Q: What does r²SCAN give for W2Ni8Pt intermetallic (C2/m)?
A: The W 5d electron count per atom (filled states) is 5.0, the centre of gravity of the occupied W 5d states with respect to the Fermi energy is -3.66 eV, the Ni 3d electron count per atom (filled states) is 8.8, the centre of gravity of the occupied Ni 3d states with respect to the Fermi energy is -2.08 eV, the Pt 5d electron count per atom (filled states) is 8.9 and the centre of gravity of the occupied Pt 5d states with respect to the Fermi energy is -4.76 eV.

Task: estimate the r²SCAN+rVV10 result for La5Te5S2 (C2/m).
Answer: La 5d electron count per atom (filled states) 1.9, La 4f electron count per atom (filled states) 0.2, centre of gravity of the occupied La 4f states with respect to the Fermi energy -2.88 eV, Te 5s electron count per atom (filled states) 1.7, centre of gravity of the occupied Te 5s states with respect to the Fermi energy -11.74 eV and Te 5p electron count per atom (filled states) 4.5

Task: estimate the r²SCAN result for Sr3Mg2Pd4 (C2/m).
Answer: Pd 4d electron count per atom (filled states) 9.7 and centre of gravity of the occupied Pd 4d states with respect to the Fermi energy -2.81 eV

Q: What does r²SCAN+rVV10 give for C13H13NO2 (Cc)?
A: The N 2p electron count per atom (filled states) is 3.4 and the occupied N 2p band center relative to the valence band maximum is -4.55 eV.

Task: estimate the r²SCAN result for AuZnAl intermetallic (Fddd).
Answer: Au 5d electron count per atom (filled states) 9.6, centre of gravity of the occupied Au 5d states with respect to the Fermi energy -5.77 eV, Zn 3d electron count per atom (filled states) 10, centre of gravity of the occupied Zn 3d states with respect to the Fermi energy -7.45 eV, Al 3p electron count per atom (filled states) 2.5 and centre of gravity of the occupied Al 3p states with respect to the Fermi energy -3.69 eV

Q: What does r²SCAN+rVV10 give for C16H21ClNRu (P-1)?
A: The N 2p electron count per atom (filled states) is 3.9, the occupied N 2p band center relative to the valence band maximum is -6.41 eV, the H 1s electron count per atom (filled states) is 0.6, the occupied H 1s band center relative to the valence band maximum is -6.22 eV, the Ru 4d electron count per atom (filled states) is 6.7 and the occupied Ru 4d band center relative to the valence band maximum is -2.11 eV.

Q: What does r²SCAN give for La2NiPt3In2 (P3m1)?
A: The Pt 5d electron count per atom (filled states) is 9.0, the centre of gravity of the occupied Pt 5d states with respect to the Fermi energy is -3.26 eV, the In 5s electron count per atom (filled states) is 1.2, the centre of gravity of the occupied In 5s states with respect to the Fermi energy is -6.32 eV, the In 5p electron count per atom (filled states) is 2.1 and the centre of gravity of the occupied In 5p states with respect to the Fermi energy is -3.18 eV.

Q: What does r²SCAN give for Mo4GaGeC2 (P-6m2)?
A: The Mo 4d electron count per atom (filled states) is 5.2, the centre of gravity of the occupied Mo 4d states with respect to the Fermi energy is -3.63 eV, the Ga 4s electron count per atom (filled states) is 1.1, the centre of gravity of the occupied Ga 4s states with respect to the Fermi energy is -6.80 eV, the Ga 4p electron count per atom (filled states) is 2.1 and the centre of gravity of the occupied Ga 4p states with respect to the Fermi energy is -3.54 eV.

Q: What does r²SCAN+rVV10 give for MgSn2Te4 (magnesium tin telluride) (C2/m)?
A: The Sn 5s electron count per atom (filled states) is 1.8, the occupied Sn 5s band center relative to the valence band maximum is -6.26 eV, the Sn 5p electron count per atom (filled states) is 2.0, the Te 5s electron count per atom (filled states) is 1.8, the occupied Te 5s band center relative to the valence band maximum is -11.27 eV and the Te 5p electron count per atom (filled states) is 4.5.

Q: What does r²SCAN+rVV10 give for C14H32MgN10O16 (P-1)?
A: The H 1s electron count per atom (filled states) is 0.5 and the occupied H 1s band center relative to the valence band maximum is -6.82 eV.

Task: estimate the r²SCAN+rVV10 result for TaNi2Se2S (P21/m).
Answer: Ni 3d electron count per atom (filled states) 8.8, centre of gravity of the occupied Ni 3d states with respect to the Fermi energy -1.92 eV, Ta 5d electron count per atom (filled states) 4.0, centre of gravity of the occupied Ta 5d states with respect to the Fermi energy -3.48 eV, Se 4p electron count per atom (filled states) 4.4 and centre of gravity of the occupied Se 4p states with respect to the Fermi energy -3.90 eV

Q: What does r²SCAN give for Y5Ag2Ga2 (Cmce)?
A: The Ga 4p electron count per atom (filled states) is 2.6 and the centre of gravity of the occupied Ga 4p states with respect to the Fermi energy is -1.61 eV.

Task: estimate the r²SCAN result for CaAuInGa (C2/m).
Answer: Ga 4s electron count per atom (filled states) 1.3, centre of gravity of the occupied Ga 4s states with respect to the Fermi energy -6.45 eV, Ga 4p electron count per atom (filled states) 2.6 and centre of gravity of the occupied Ga 4p states with respect to the Fermi energy -2.93 eV

Q: What does r²SCAN give for lead chromate (P21/c)?
A: The Pb 6s electron count per atom (filled states) is 1.9, the occupied Pb 6s band center relative to the valence band maximum is -5.02 eV, the Pb 6p electron count per atom (filled states) is 0.7, the occupied Pb 6p band center relative to the valence band maximum is -3.56 eV, the Cr 3d electron count per atom (filled states) is 3.9 and the occupied Cr 3d band center relative to the valence band maximum is -3.96 eV.

Q: What does r²SCAN give for ScZrCuGa intermetallic (F-43m)?
A: The Sc 3d electron count per atom (filled states) is 1.9, the centre of gravity of the occupied Sc 3d states with respect to the Fermi energy is -1.82 eV, the Zr 4d electron count per atom (filled states) is 3.2, the centre of gravity of the occupied Zr 4d states with respect to the Fermi energy is -2.02 eV, the Cu 3d electron count per atom (filled states) is 9.7 and the centre of gravity of the occupied Cu 3d states with respect to the Fermi energy is -3.23 eV.

Task: estimate the r²SCAN result for La2Pd4AuSb3 (lanthanum palladium gold antimonide) (P-4m2).
Answer: La 5d electron count per atom (filled states) 2.1, centre of gravity of the occupied La 5d states with respect to the Fermi energy -2.43 eV, La 4f electron count per atom (filled states) 0.2, centre of gravity of the occupied La 4f states with respect to the Fermi energy -1.80 eV, Pd 4d electron count per atom (filled states) 9.3 and centre of gravity of the occupied Pd 4d states with respect to the Fermi energy -3.29 eV